First-principles data

HSE06 on r2SCAN geometries predicts that 2H-CdSe (P6₃mc) with In substituting for 2.78% of the Cd, 4.9×10²⁰ cm⁻³ (periodic array of neutral dopants, at the undoped r2SCAN+rVV10 lattice, no spin-orbit coupling) (remark: this method missed its lab check) has a Fermi level relative to the valence band maximum of 2.524 eV, an upward shift of the absorption onset energy of 1.124 eV, an electron effective mass from the plasma frequency of 0.327 m₀ and an unscreened free-carrier plasma energy of 1.44 eV.
LAK on r2SCAN geometries predicts that P63mc ZnO containing 1.2×10²¹ cm⁻³ of Ge_Zn substitutional defects (2.78% of Zn sites) (periodic array of neutral dopants, at the undoped r2SCAN lattice, site symmetry 3m, no spin-orbit coupling) (remark: the same calculation in HSE06 missed its lab check; another form is close in energy, and other methods may prefer it; the Fermi level is uncertain) has a Fermi level relative to the valence band maximum of 2.928 eV and an upward shift of the absorption onset energy of 1.675 eV.
LAK on r2SCAN geometries gives GaP:Sn (F-43m, N_Sn = 3.9×10²⁰ cm⁻³, 1.56% of Ga sites) (periodic array of neutral dopants, at the undoped r2SCAN lattice, no spin-orbit coupling) (remark: the same calculation in HSE06 missed its lab check; the sampled k-points may miss some valleys) a Fermi level relative to the valence band maximum of 2.353 eV, an electron effective mass from the plasma frequency of 0.420 m₀ and an unscreened free-carrier plasma energy of 1.13 eV.
DFT-r2SCAN gives α-phase Ga$_{2}$O$_{3}$ (R-3c) where Hf occupies 1.56% of the Ga sites, dopant density 6.5 × 10²⁰ cm⁻³ (periodic array of neutral dopants, at the undoped r2SCAN lattice, no spin-orbit coupling) (remark: the same calculation in HSE06 missed its lab check) a Fermi level relative to the valence band maximum of 4.433 eV, an electron effective mass from the plasma frequency of 0.378 m₀ and an unscreened free-carrier plasma energy of 1.54 eV.
TASK on r2SCAN geometries predicts that InN (P63mc) with Sn on 6.25% of the In sites (2.0×10²¹ cm⁻³) (periodic array of neutral dopants, at the undoped r2SCAN lattice, no spin-orbit coupling) (remark: the same calculation in HSE06 missed its lab check) has a Fermi level relative to the valence band maximum of 2.474 eV, an upward shift of the absorption onset energy of 2.163 eV, an electron effective mass from the plasma frequency of 0.525 m₀ and an unscreened free-carrier plasma energy of 2.29 eV.
DFT-r2SCAN gives InSb:Sn (F-43m, N_Sn = 2.3×10²⁰ cm⁻³, 1.56% of In sites) (periodic array of neutral dopants, at the undoped r2SCAN+rVV10 lattice, no spin-orbit coupling) (remark: the same calculation in HSE06 missed its lab check; the sampled k-points may miss some valleys) a Fermi level relative to the valence band maximum of 0.924 eV, an upward shift of the absorption onset energy of 0.864 eV, an electron effective mass from the plasma frequency of 0.159 m₀ and an unscreened free-carrier plasma energy of 1.40 eV.
DFT-r2SCAN gives 2H-CdS (P6₃mc) with In substituting for 2.78% of the Cd, 5.5×10²⁰ cm⁻³ (periodic array of neutral dopants, at the undoped r2SCAN+rVV10 lattice, no spin-orbit coupling) (remark: the same calculation in HSE06 missed its lab check) a Fermi level relative to the valence band maximum of 2.495 eV, an upward shift of the absorption onset energy of 0.980 eV, an electron effective mass from the plasma frequency of 0.391 m₀ and an unscreened free-carrier plasma energy of 1.40 eV.
LAK on r2SCAN geometries gives BAs:Ge (F-43m, N_Ge = 5.7×10²⁰ cm⁻³, 1.56% of B sites) (periodic array of neutral dopants, at the undoped r2SCAN lattice, no spin-orbit coupling) (remark: the same calculation in HSE06 missed its lab check) a Fermi level relative to the valence band maximum of 1.824 eV, an electron effective mass from the plasma frequency of 0.339 m₀ and an unscreened free-carrier plasma energy of 1.52 eV.
TASK on r2SCAN geometries gives antimony-doped Zn$_{2}$SnO$_{4}$ (P$_{4122}$) (Sb on 6.25% of Sn sites, 7.7 × 10²⁰ Sb atoms per cm³) (periodic array of neutral dopants, at the undoped r2SCAN lattice, no spin-orbit coupling) (remark: the same calculation in HSE06 missed its lab check) a Fermi level relative to the valence band maximum of 3.667 eV, an upward shift of the absorption onset energy of 0.766 eV, an electron effective mass from the plasma frequency of 0.420 m₀ and an unscreened free-carrier plasma energy of 1.59 eV.
DFT-r2SCAN gives ZnTe:I (F-43m, N_I = 5.6×10²⁰ cm⁻³, 3.12% of Te sites) (periodic array of neutral dopants, at the undoped r2SCAN+rVV10 lattice, no spin-orbit coupling) (remark: the same calculation in HSE06 missed its lab check; the sampled k-points may miss some valleys) a Fermi level relative to the valence band maximum of 2.439 eV, an upward shift of the absorption onset energy of 0.632 eV, an electron effective mass from the plasma frequency of 0.259 m₀ and an unscreened free-carrier plasma energy of 1.72 eV.
HSE06 on r2SCAN geometries gives InSb:Sn (F-43m, N_Sn = 9.0×10²⁰ cm⁻³, 6.25% of In sites) (periodic array of neutral dopants, at the undoped r2SCAN+rVV10 lattice, no spin-orbit coupling) (remark: this method missed its lab check; the sampled k-points may miss some valleys) a Fermi level relative to the valence band maximum of 1.246 eV and an upward shift of the absorption onset energy of 1.028 eV.
DFT-r2SCAN predicts that C-doped BP (F-43m, 6.25% of B sites substituted, 2.7×10²¹ cm⁻³) (periodic array of neutral dopants, at the undoped r2SCAN lattice, no spin-orbit coupling) (remark: the same calculation in HSE06 missed its lab check; the Fermi level is uncertain) has a Fermi level relative to the valence band maximum of 1.793 eV.
LAK on r2SCAN geometries predicts that Se-doped BP (F-43m, 3.12% of P sites substituted, 1.3×10²¹ cm⁻³) (periodic array of neutral dopants, at the undoped r2SCAN lattice, no spin-orbit coupling) (remark: the same calculation in HSE06 missed its lab check) has a Fermi level relative to the valence band maximum of 2.027 eV, an electron effective mass from the plasma frequency of 0.436 m₀ and an unscreened free-carrier plasma energy of 2.06 eV.